Simulation summary

r²SCAN-D4//PBE0-D3(BJ) gives the gas-phase reaction Al(CH3)2Br → Al(CH2)Br + CH4 (remark: the same calculation in ωB97M-V missed its lab check on main-group barriers) an enthalpy barrier at 298 K for one step of 316.1 kJ/mol.
PW6B95-D3(BJ)//ωB97X-D3(BJ) predicts that the gas-phase reaction between RhCl₃ and CH₃ yielding RhCl₂ and CH₃Cl by abstraction (remark: the same calculation in ωB97M-V missed its lab check on activation energies; a ground state's spin is unsure) has an enthalpy change from separated reactants to the quartet-path TS at 298 K of -61.6 kJ/mol.
ωB97M-V//ωB97X-D3(BJ) gives the gas-phase reaction MoOF4 + SiCl(OSiH3)3 → MoOClF3 + SiF(OSiH3)3 (second reactant: a molecular model of a chloride; surface modeled: silica) (remark: not checked against measurements) a H(TS) − H(separated reactants) at 298 K on the singlet (S = 0) surface of 53.0 kJ/mol.
r²SCAN-D4//PBE0-D3(BJ) gives the gas-phase reaction Fe(iPr-amd)3 + H2O → Fe(OH)(iPr-amd)2 + HiPr-amd (iPr-amd: N,N'-diisopropylacetamidinato) (remark: not checked against measurements; a ground state's spin is unsure; the barrier from the reactants' complex may be much higher) a ΔH‡ (298 K), one step, relative to separated reactants of 8.8 kJ/mol.
PBE0-D3(BJ) gives the gas-phase reaction Ga(iBu)3 → GaH(iBu)2 + Me2C=CH2 (remark: the same calculation in ωB97M-V missed its lab check) a one-step enthalpic barrier at 298 K of 122.3 kJ/mol and an entropy of activation at 298 K and 1 bar (one step) of -9 J/(mol K).
PW6B95-D3(BJ)//ωB97X-D3(BJ) gives the gas-phase ligand exchange Rh(acac)(cod) + SiH2Cl2 → Rh(cod)Cl + SiH2ClOC(CH3)(CHC(CH3)(O)) (acac: acetylacetonate, cod: 1,5-cyclooctadiene) (remark: not checked against measurements; the saddle lies below the separated products) a H(TS) − H(separated reactants) at 298 K on the singlet (S = 0) surface of 48.4 kJ/mol.
PBE0-D3(BJ)//ωB97X-D3(BJ) predicts that the gas-phase formation of IrH(acac)(OH)(CO) from Ir(acac)(CO) and H₂O via oxidative addition (acac: acetylacetonate) (remark: the same calculation in ωB97M-V missed its lab check on activation energies) has a H(TS) − H(separated reactants) at 298 K on the singlet (S = 0) surface of -52.9 kJ/mol.
rev-vdW-DF2//PBE0-D3(BJ) gives the gas-phase reaction HMe-amd → CH3NC(CH3)NCH2 + H2 (HMe-amd: N,N'-dimethylacetamidine) (remark: the same calculation in ωB97M-V missed its lab check on main-group barriers) an enthalpy barrier at 298 K for one step of 271.8 kJ/mol.
rev-vdW-DF2//PBE0-D3(BJ) gives the gas-phase reaction Al(CH2CHCH2)(CH3)2 → Al(CH2CHCH)(CH3) + CH4 (remark: the same calculation in ωB97M-V missed its lab check on main-group barriers) an enthalpy barrier at 298 K for one step of 186.1 kJ/mol.
r²SCAN-D4//ωB97X-D3(BJ) gives the gas-phase reaction Ru(C2H5)Cp(CO) + Si(CH3)(OSiH3)3 → Ru(Si(OSiH3)3)(C2H5)(CH3)Cp(CO) (second reactant: a molecular model of a methyl; surface modeled: a low-k organosilicate) (remark: not checked against measurements; another of the model's groups binds in the highest saddle, which may lie too low; part of the path wasn't followed, so the barrier may be higher) a H(TS) − H(separated reactants) at 298 K on the singlet (S = 0) surface of 63.9 kJ/mol.
r²SCAN-D4//PBE0-D3(BJ) predicts that the gas-phase reaction Hf(CH3)2Cp2 → Hf(cyclo[CCHCHCHCH])(CH3)Cp + CH4 (remark: the same calculation in ωB97M-V missed its lab check on main-group barriers) has an enthalpy barrier at 298 K for one step of 228.0 kJ/mol.
PW6B95-D3(BJ)//ωB97X-D3(BJ) gives the gas-phase oxidative addition WCp2 + SiH2Cl2 → WH(SiHCl2)Cp2 (remark: the same calculation in ωB97M-V missed its lab check on activation energies; part of the path wasn't followed, so the barrier may be higher; strong spin-orbit coupling is left out) a ΔH‡ (298 K, triplet path, vs. separated reactants) of -16.3 kJ/mol.
RPBE//PBE0-D3(BJ) predicts that the gas-phase reaction AlH2(dmap) → AlH(CH3N(CH2)CH2CH(CH3)O) + H2 (dmap: 1-dimethylamino-2-propoxide) (remark: the same calculation in ωB97M-V missed its lab check on main-group barriers) has an enthalpy barrier at 298 K for one step of 196.7 kJ/mol.
PBE0-D3(BJ)//ωB97X-D3(BJ) predicts that the gas-phase conversion of Ir(acac)(cod) to Ir(SiH₃)₂(acac)(cod) via oxidative addition of Si₂H₆ (acac: acetylacetonate, cod: 1,5-cyclooctadiene) (remark: the same calculation in ωB97M-V missed its lab check on activation energies) has a H(TS) − H(separated reactants) at 298 K on the singlet (S = 0) surface of 35.5 kJ/mol.
r²SCAN-D4//ωB97X-D3(BJ) gives the gas-phase reaction WCl5 + Si(CH3)(OSiH3)3 → W(CH3)Cl4 + SiCl(OSiH3)3 (second reactant: a molecular model of a methyl; surface modeled: a low-k organosilicate) (remark: not checked against measurements; strong spin-orbit coupling is left out) an activation enthalpy ΔH‡ at 298 K for the doublet pathway from isolated reactants of 150.8 kJ/mol.
ωB97M-V//ωB97X-D3(BJ) predicts that the gas-phase reaction Hf(CH3O)3Cp + cyclo[CH2SiH2CH2SiH2] → Hf(CH2SiH2CH2SiH2(cyclo[CHCHCHCHCH]))(CH3O)3 (second reactant: a molecular model of a carbosilane ring of two Si; surface modeled: a low-k organosilicate) (remark: not checked against measurements; another of the model's groups binds in the highest saddle, which may lie too low) has a H(TS) − H(separated reactants) at 298 K on the singlet (S = 0) surface of 178.0 kJ/mol.
ωB97M(2)//PBE0-D3(BJ) predicts that the gas-phase reaction Rh(EtCp)(cod) + NH3 → Rh(NH2)(cod) + EtCpH (cod: 1,5-cyclooctadiene) (remark: not checked against measurements; the saddle lies below the separated products; the barrier from the reactants' complex may be much higher) has a ΔH‡ (298 K), one step, relative to separated reactants of 164.0 kJ/mol.
PBE0-D3(BJ) gives the gas-phase reaction Hf(NHMe)(NMe2)3 → HfH(NMe2)3 + HN=CH2 (remark: not checked against measurements; the saddle lies below the separated products) a one-step enthalpic barrier at 298 K of 188.6 kJ/mol and an entropy of activation at 298 K and 1 bar (one step) of -24 J/(mol K).
CCSD(T)//PBE0-D3(BJ) gives the gas-phase reaction SeH(vinyl) → SeH2 + C2H2 (remark: not checked against measurements) a one-step enthalpic barrier at 298 K of 328.5 kJ/mol.
rev-vdW-DF2//PBE0-D3(BJ) predicts that the gas-phase reaction Ti(N(CH3)2)3Cp → Ti(CH3NCH2)(N(CH3)2)Cp + HN(CH3)2 (remark: the same calculation in ωB97M-V missed its lab check on main-group barriers; the saddle lies below the separated products) has an enthalpy barrier at 298 K for one step of 102.7 kJ/mol.
r²SCAN-D4//PBE0-D3(BJ) predicts that the gas-phase reaction Al(C2H5)2(CH3) → AlH(C2H5)(CH3) + C2H4 (remark: the same calculation in ωB97M-V missed its lab check on main-group barriers; the saddle lies below the separated products) has an enthalpy barrier at 298 K for one step of 108.4 kJ/mol.
ωB97M-V//PBE0-D3(BJ) gives the gas-phase reaction Mo(OiPr)5 → MoH(OiPr)4 + Me2CO (remark: not checked against measurements; the saddle lies below the separated products) a one-step enthalpic barrier at 298 K of 145.7 kJ/mol, a ΔG‡ (298 K, 1 bar), one step of 149 kJ/mol, a ΔG‡ (500 K, 1 bar), one step of 150 kJ/mol and a ΔG‡ (700 K, 1 bar), one step of 151 kJ/mol.
ωB97M(2)//PBE0-D3(BJ) gives the gas-phase reaction cyclo[C(CH3)(SiCl3)CHCHCHCH] → cyclo[C(CH2)CHCHCHCH] + SiHCl3 (remark: the same calculation in ωB97M-V missed its lab check on main-group barriers) an enthalpy barrier at 298 K for one step of 346.2 kJ/mol.
CCSD(T)//ωB97X-D3(BJ) predicts that the homogeneous gas reaction in which SiH₂Cl₂ and AlI₃ swap ligands to yield SiHCl₂I and AlHI₂ (remark: not checked against measurements; its basis overbinds saddles with such heavy atoms, so the barrier is probably too low) has a H(TS) − H(separated reactants) at 298 K on the singlet (S = 0) surface of 78.5 kJ/mol.
PBE0-D3(BJ) gives the gas-phase reaction Mo(OtBu)6 + NH3 → Mo(NH2)(OtBu)5 + tBuOH (remark: not checked against measurements; the barrier from the reactants' complex may be much higher) a ΔH‡ (298 K), one step, relative to separated reactants of 188.0 kJ/mol and a ΔS^‡ of the elementary step at 298 K and 1 bar, vs. separated reactants of -197 J/(mol K).
r²SCAN-D4//PBE0-D3(BJ) predicts that the gas-phase reaction SiH3Cl + HF → SiH3F + HCl (remark: not checked against measurements; the barrier from the reactants' complex may be much higher) has a ΔH‡ (298 K), one step, relative to separated reactants of 90.9 kJ/mol.
PW6B95-D3(BJ)//ωB97X-D3(BJ) predicts that the addition RuO₄(g) + SiH₄(g) → RuO₂(SiH₃O)(OH)(g) (remark: not checked against measurements) has a H(TS) − H(separated reactants) at 298 K on the singlet (S = 0) surface of 23.7 kJ/mol.
ωB97M-V//ωB97X-D3(BJ) predicts that the homogeneous gas reaction in which SiHCl₃ and SiH₂I₂ swap ligands to yield SiHCl₂I and SiH₂ClI (remark: not checked against measurements) has a H(TS) − H(separated reactants) at 298 K on the singlet (S = 0) surface of 164.3 kJ/mol.
CCSD(T)//PBE0-D3(BJ) predicts that the gas-phase reaction Se(iPr)2 → SeH(iPr) + propene (remark: not checked against measurements) has a one-step enthalpic barrier at 298 K of 242.2 kJ/mol.
ωB97M(2)//PBE0-D3(BJ) gives the gas-phase reaction GeH3(NiPr2) → GeH4 + iPrN=CMe2 (remark: not checked against measurements) a one-step enthalpic barrier at 298 K of 302.0 kJ/mol.
PBE0-D3(BJ) predicts that the gas-phase reaction Sn(OtBu)4 + H2S → Sn(OtBu)3(SH) + tBuOH (remark: not checked against measurements; the barrier from the reactants' complex may be much higher) has a ΔH‡ (298 K), one step, relative to separated reactants of 15.5 kJ/mol and a ΔS^‡ of the elementary step at 298 K and 1 bar, vs. separated reactants of -159 J/(mol K).
ωB97M-V//ωB97X-D3(BJ) predicts that the reaction of Ga(CH₃)₃ with SiH₂Cl₂ to form Ga(SiHCl₂)(CH₃)₂ and CH₄ in the gas phase (remark: not checked against measurements) has a H(TS) − H(separated reactants) at 298 K on the singlet (S = 0) surface of 142.2 kJ/mol.